{"formula": "α-cristobalite SiO2(101) at a hydroxyl coverage of 4.9 nm⁻² (one OH per silanol Si)", "case": "reaction O-InMe2* + H → O-InMe(CH2)* + H2 (hydrogen abstraction by a radical; following O-H* + InMe3 → O-InMe2* + CH4; the grafted In is bonded to one O and one OH of the surface), slab area 1.63 nm² per cell", "xc": "r2SCAN+rVV10", "remark": "charges from the smooth valence density", "Bader charge Q_B (reacting C, TS) [e]": -0.44}
{"formula": "monoclinic (P21/c) ZrO2 with La on 3.12% of the cation sites, Gd on 3.12% of the cation sites and compensating vacancies on 1.56% of the O sites", "case": "stress-free, one quasi-random Zr30LaGdO63 cell", "xc": "r2SCAN+rVV10", "average clamped static dielectric constant": 20.2, "lowest principal low-frequency permittivity at constant strain, electronic plus ionic": 16.8, "middle principal static relative permittivity at fixed strain": 21.4, "largest principal static dielectric constant at fixed strain": 22.4}
{"formula": "amorphous Al2O3 film surface carrying 7.2 fluorine atoms per nm²", "case": "ligand transfer F* + SnCl4 → Cl* + SnFCl3, which hands Cl to a top Al atom (originally bonded to 2 O and 2 F), 1.11 nm^2 surface supercell", "xc": "r2SCAN+rVV10", "remark": "one patch of a glass that a learned potential made; the surface is metastable, as it has a lower form", "ZPE correction to the activation energy from the adsorbed state [eV]": -0.01, "change in zero-point energy from the separated reactants to the transition state [eV]": 0.01, "zero-point vibrational energy correction to the adsorption energy before reaction [eV]": 0.03, "ZPE correction to the reaction energy (separated reactants → separated products) [eV]": -0.01}
{"formula": "the gas-phase dissociation Ir(NH2)⁻ → Ir + NH2⁻", "xc": "ωB97M-V//ωB97X-D3(BJ)", "remark": "not checked against measurements", "energy change on dissociation at 0 K [eV]": 3.33}
{"formula": "hydroxylated monoclinic ZrO2(-111) with 4.5 bridging OH nm⁻²", "case": "reaction [C4H10O3P]H* + Ru(EtCp)2 → [C4H10O3P]Ru(EtCp)* + EtCpH (Ru(EtCp)2 = bis(ethylcyclopentadienyl)ruthenium) at a full inhibitor layer of butylphosphonic acid (bound by BuPO3H2 + OH* → PC4H10O3* + H2O; 4.5 per nm²), surface cell area 1.33 nm², p = 10 Pa", "xc": "transition-state theory on rev-vdW-DF2//r2SCAN+rVV10", "remark": "not checked against measurements; the reference layer relaxed to a lower form; with estimated vibrations", "Arrhenius activation energy for reaction from the adsorbed state (250 °C) [eV]": 3.08, "decadic logarithm of the rate coefficient in s⁻¹ for reaction out of the adsorbed state at 250 °C": -17.2, "log10 of the backward rate constant (s⁻¹) at 250 °C": 4.7, "Arrhenius activation energy for desorption of the gaseous product at 250 °C [eV]": 1.01, "log10(k_des/s⁻¹) of the gaseous product at 250 °C": 6.5, "lg of the reactive collision probability at the surface at 250 °C": -29.7}
{"formula": "Lu-substituted polar orthorhombic Hf0.5Zr0.5O2 with Lu on 6.25% of cation sites and 1.56% of the O sites vacant to compensate it", "case": "(111) thin film under -2% epitaxial strain, equal biaxial, one Hf15Zr15Lu2O63 SQS supercell, single-domain, Cartesian 1 along the longest lattice vector of the polar cell, 3 along +P with fluorite as the zero of polarization", "xc": "r2SCAN+rVV10", "remark": "not checked against measurements", "piezoelectric tensor element e33 [C/m²]": -1.73, "piezoelectric tensor element e31 [C/m²]": -0.83, "piezoelectric tensor element e32 [C/m²]": -1.62, "piezoelectric tensor element e15 [C/m²]": -0.08, "piezoelectric tensor element e24 [C/m²]": 0.72}
{"formula": "palladium silicide PdSi", "sg": "Pnma, orthorhombic", "case": "0.2 at.% Si-rich", "xc": "r2SCAN + dilute-defect thermodynamics", "remark": "this method missed its lab check on diffusion in compounds; a lower path may exist", "c-axis effective activation energy for diffusion mediated by Pd vacancies at 300 °C, E_f + E_m [eV]": 2.38, "E_a = E_f + E_m for diffusion along [001] mediated by Pd antisite-vacancy pairs at 300 °C, effective value [eV]": 5.93, "E_a = E_f + E_m for diffusion along [001] mediated by Si antisite-vacancy pairs at 300 °C, effective value [eV]": 2.07, "Q_2V,eff (∥ c, 300 °C), E_f,2V + E_m,2V [eV]": 2.43}
{"formula": "gas-phase dissociative ionization e⁻ + LaMe2(OH) → LaMe(OH) + CH3⁺ + 2 e⁻", "xc": "r2SCAN-D4//ωB97X-D3(BJ)", "remark": "not checked against measurements", "thermodynamic threshold energy at 0 K [eV]": 12.53}
{"formula": "bare W(110)", "case": "reaction [C5H14NSi]* + Ta(NtBu)(NMe2)3 → NMe2* + [C5H14NSi]Ta(NtBu)(NMe2)2* (Ta(NtBu)(NMe2)3 = (tert-butylimido)tris(dimethylamido)tantalum) at a full inhibitor layer of (dimethylamino)trimethylsilane (bound by SiMe3(NMe2) → SiC5H14N* + ½ H2; 2.0 per nm²), 1.48 nm² cell", "xc": "optB88-vdW//r2SCAN+rVV10", "remark": "not checked against measurements; from a constrained structure, not a true saddle", "TS energy relative to separated reactants [eV]": 1.83, "activation energy from the adsorbed state [eV]": 2.81}
{"formula": "Si2ON2", "sg": "Cmc2_1, orthorhombic", "case": "ruthenium atom occupying a silicon lattice site (Ru_{Si})", "xc": "HSE06", "300 K emission peak width (FWHM) for capture of a VBM hole by the -1 charge state [eV]": 0.75}
{"formula": "S atom loss from gaseous IrS2 to form IrS", "xc": "PBE0-D3(BJ)//ωB97X-D3(BJ)", "remark": "not checked against measurements", "bond dissociation energy (BDE) at 0 K [eV]": 4.09}
{"formula": "(111) face of bare copper", "case": "ordered monolayer of the sulfonic acid C12H26O3S (R-SO3H → RSO3* + ½ H2, R = dodecyl)", "xc": "r2SCAN+rVV10 on rev-vdW-DF2 geometries", "remark": "not checked against measurements; a small difference, which magnifies errors", "reaction energy per additional molecule as coverage goes from 3.64 to 4.55 nm⁻² (negative if favourable) [eV]": -2.4, "reaction energy per additional molecule as coverage goes from 4.55 to 5.21 nm⁻² (negative if favourable) [eV]": -1.9}
{"formula": "amorphous InGaZnO4", "case": "one H2 molecule, at one cell's bottleneck, in a ring of 2 Ga, 1 In, 2 Zn and 5 O atoms, centred 1.55 Å from the nearest atom of the undisturbed glass, closest contact H to O 1.86 Å", "xc": "PBE0-D3(BJ) on r2SCAN+rVV10 geometries", "remark": "not checked against measurements; a learned potential made the glass; bonds of the glass change; for the intact gas, which may also react with the glass; the energy may include a settling of the glass", "E_a for diffusion (highest transition state on the easiest route through the glass vs. the most stable site) [eV]": 1.42}
{"formula": "the gas-phase ion-pair formation e⁻ + Ga(iPr)2 → Ga(iPr)⁺ + iPr⁻ + e⁻", "xc": "CCSD(T)//ωB97X-D3(BJ)", "remark": "not checked against measurements", "thermodynamic threshold energy at 0 K [eV]": 8.50}
{"formula": "gaseous AuCl(PMe3)", "case": "name: chloro(trimethylphosphine)gold", "xc": "B2GP-PLYP-D3(BJ)//ωB97X-D3(BJ)", "remark": "not checked against measurements; the ion is at best metastable", "VDE (anion optimizes to a loose complex of fragments) [eV]": 2.60}
{"formula": "interstitial H in amorphous In-Ga-Zn oxide (In:Ga:Zn = 2:3:1)", "case": "Fermi level at the conduction band minimum, against ½H2", "xc": "HSE06 (relaxed in HSE06)", "remark": "a learned potential made the glass; the activation energy is too high, to judge by measurements", "standard deviation over samples of the lowest formation energy plus long-range migration barrier, charge +1 [eV]": 0.13}